Computed values

Calculations on Be on Ga's site next to Ga on As's site in zinc-blende GaAs in F-43m with r2SCAN yield a transition level above valence band (+1/0) of -0.06 eV, a transition level above valence band (0/-1) of 0.18 eV and a transition level above valence band (-1/-2) of 0.90 eV.
Calculations on the Yb_Ag defect in AgZn2AlS4 in I-42m with HSE06 yield a transition level above valence band (+2/+1) of 0.28 eV, a transition level below conduction band (+2/+1) of 2.81 eV, a transition level above valence band (+1/0) of 3.04 eV and a transition level below conduction band (+1/0) of 0.04 eV.